Computed values

DFT (r2SCAN) run on IrRh8 in I4/mmm, #139 finished: plasma frequency = 8.05 eV, square root of the mean-square Fermi velocity = 5.43 ×10⁵ m/s, figure of merit ρ0λ = 4.42 ×10⁻¹⁶ Ω m², ωp,min = 7.92 eV, ωp,max = 8.11 eV, ρλ product along the best axis = 4.42 ×10⁻¹⁶ Ω m²
DFT (r2SCAN) run on Sc4SnSbN in Cmcm finished: C11 = 187 GPa, C12 = 45.9 GPa, C13 = 42.2 GPa, C22 = 183 GPa, C23 = 46.0 GPa, C33 = 186 GPa
DFT (r2SCAN) run on DyGe2Mn2 in I4/mmm, #139 finished: mean Bader effective charge QB of Dy = 1.61 e, mean Bader effective charge QB of Mn = 0.40 e, mean Bader effective charge QB of Ge = -1.20 e
r2SCAN+rVV10 run on K8At3Br4 in C2/m finished: n(K 3p) per atom summed over filled states = 5.9, centre of gravity of the occupied K 3p states with respect to the Fermi energy = -16.08 eV, n(At 6p) per atom summed over filled states = 5.7, centre of gravity of the occupied At 6p states with respect to the Fermi energy = -4.25 eV, n(Br 4p) per atom summed over filled states = 5.8, centre of gravity of the occupied Br 4p states with respect to the Fermi energy = -4.85 eV
DFT (r2SCAN) run on Al2S5Sn2 in Pna2_1, #33 finished: energy separation between the two highest valence bands = 0.01 eV
DFT (r2SCAN) run on CuPdSb2Sr in I-4m2, #119 finished: heat of formation = -0.64 eV per atom
DFT (r2SCAN) run on Sr2AuN in R-3m finished: modulus of rigidity (G) = 26.1 GPa, Young's modulus of elasticity = 66.4 GPa, negative ratio of transverse to axial strain = 0.27, mass density = 6.62 g/cc, bulk modulus (K) = 48.1 GPa, A^U = 0.49
DFT (r2SCAN) run on In2Pt in C2/m, #12 finished: unscreened free-electron (Drude) plasma energy = 5.44 eV, smallest principal Drude plasma energy ħω_p = 4.49 eV, lowest plasmon energy = 12.65 eV, −Re(ε)/Im(ε) at a wavelength of 633 nm = 0.23, solar energy absorption of an opaque layer = 35 %, daylight transmittance of a 10 nm film = 22 %
r2SCAN+rVV10 run on C6H5N3OS in P21 finished: CBM effective mass = 21.00 m_e
r2SCAN with spin–orbit coupling run on Cu2GaAlSe4 in I-42m finished: spin-splitting energy ΔE (VB) = 0.00 meV, spin-splitting parameter α of the valence band = 0.07 eV Å, conduction-electron spin splitting = 0.00 meV, linear spin-splitting coefficient of the conduction band = 0.18 eV Å
DFT (r2SCAN) run on Cu3Ru4O12 in Im-3 finished: average spin moment ms per Cu site including the moments it induces = 0.45 μB, average spin moment ms per Ru site including the moments it induces = 2.08 μB
DFT (r2SCAN) run on GeN5NbY2 in Cmc2_1, #36 finished: CBM effective mass = 0.47 m_e
r2SCAN+U run on SrAcVO4 in I4mm finished: valence-band separation Ev1 − Ev2 within the VBM spin channel = 0.00 eV
DFT (r2SCAN) run on Co2InY3 in P4/mmm, #123 finished: ε2^inter(0.5 eV) = 23, ε2^inter(0.75 eV) = 26, ε2^inter(1 eV) = 14, ε2^inter(1.25 eV) = 13, ε2^inter(1.5 eV) = 14, ε2^inter(2 eV) = 18
DFT (r2SCAN) run on BInScZr2 in P4/mmm, #123 (remark: metallic, and in good metals electrons carry most of the heat) finished: Pugh's ratio B/G = 1.28, vl = 6.14 km s⁻¹, transverse speed of sound = 3.80 km s⁻¹, average sound velocity = 4.19 km s⁻¹, characteristic Debye temperature Θ = 458 K, theoretical minimum κL = 1.0 W/mK
DFT (r2SCAN) run on post-perovskite sodium trifluorozincate in Cmcm, #63 finished: mean Bader effective charge QB of Na = 0.91 e, mean Bader effective charge QB of Zn = 1.50 e, mean Bader effective charge QB of F = -0.80 e
r2SCAN+rVV10 run on IrPtTe3 in R-3m, #166 finished: total DOS at the Fermi energy calculated with SOC = 0.47 per eV per atom
DFT (r2SCAN) run on CaMgSi2O6 (calcium magnesium disilicate) in C2/c, #15 finished: shortest Si–O bond length = 1.60 Å, shortest Mg–O bond length = 1.96 Å, shortest Ca–O bond length = 2.24 Å
DFT (r2SCAN) run on O10RaSi3Y2 in P2_1/m, #11 finished: Vzz(Ra) = 21.2 ×10²¹ V/m², asymmetry parameter η of the Ra EFG tensor = 0.29, Vzz(Y) = 4.59 ×10²¹ V/m², asymmetry parameter η of the Y EFG tensor = 0.80
r2SCAN shifted to the HSE06 gap run on RhPSe in Pmn21 finished: refractive index for 589 nm light polarised parallel to the a-axis = 5.47, refractive index along the b axis at 589 nm = 5.71, n (E ∥ c, λ = 589 nm) = 5.17
DFT (r2SCAN) run on Y2PS in P4/mmm finished: C11 = 177 GPa, C12 = 80.6 GPa, C13 = 28.7 GPa, C33 = 234 GPa, C44 = 48.5 GPa, C66 = 99.8 GPa
hybrid DFT (HSE06) run on B2Eu3F3O6 in C2/c, #15 finished: calculated bandgap = 2.88 eV
DFT (r2SCAN) run on GaRh2SiY in P4/nmm, #129 finished: shortest Rh–Si bond length = 2.34 Å, shortest Rh–Ga bond length = 2.52 Å, shortest Y–Rh bond length = 3.08 Å
r2SCAN+rVV10 run on C10H10O12Zn2 in P2_1/c, #14 finished: m*h,b = 2.0 m_e, hole effective mass mh* at 4° from [001] = 7.2 m_e, hole effective mass at 4° from the a* axis = 27 m_e
DFT (r2SCAN) run on Cu3Mn2Pt4 in C2/m, #12 finished: plasma frequency = 3.28 eV, square root of the mean-square Fermi velocity = 4.09 ×10⁵ m/s, figure of merit ρ0λ = 20.6 ×10⁻¹⁶ Ω m², ωp,min = 2.86 eV, ωp,max = 3.91 eV, ρλ product along the best axis = 15.4 ×10⁻¹⁶ Ω m²
hybrid DFT (HSE06) run on AlCoGaS4 in P4_122, #91 finished: calculated bandgap = 2.27 eV
DFT (r2SCAN) run on Mo2Nb3Pd in P4/mmm, #123 finished: unscreened free-electron (Drude) plasma energy = 4.41 eV, smallest principal Drude plasma energy ħω_p = 4.29 eV, lowest plasmon energy = 11.51 eV, −Re(ε)/Im(ε) at a wavelength of 633 nm = 0.19, solar energy absorption of an opaque layer = 35 %, daylight transmittance of a 10 nm film = 12 %
r2SCAN+U shifted to the HSE06 gap run on Ba2MoO6Sm in P-1, #2 finished: principal refractive index at 589 nm (28° from a) = 2.26, 589 nm refractive index for polarization 60° off the c-axis = 2.27, 589 nm refractive index along an indicatrix axis inclined at 12° to b = 2.31
DFT (r2SCAN) run on AgNiY2 in Amm2, #38 finished: plasma frequency = 3.97 eV, square root of the mean-square Fermi velocity = 4.86 ×10⁵ m/s, figure of merit ρ0λ = 15.9 ×10⁻¹⁶ Ω m², ωp,min = 3.15 eV, ωp,max = 4.54 eV, ρλ product along the best axis = 12.4 ×10⁻¹⁶ Ω m²
r2SCAN+rVV10 run on NaSr3Br7 in Cmcm finished: n(Br 4p) per atom summed over filled states = 5.8, bromine 4p band centre (filled states only, valence band top at zero) = -1.52 eV
DFT (r2SCAN) run on SrRh2Ga in R-3m finished: ε2^inter(0.5 eV) = 68, ε2^inter(0.75 eV) = 58, ε2^inter(1 eV) = 42, ε2^inter(1.25 eV) = 30, ε2^inter(1.5 eV) = 29, ε2^inter(2 eV) = 19
DFT (r2SCAN) run on Ge6Ir4Y in I-42m, #121 finished: reflectance (λ = 450 nm) = 46 %, reflectance (λ = 550 nm) = 44 %, reflectance (λ = 633 nm) = 42 %, reflectance (λ = 650 nm) = 41 %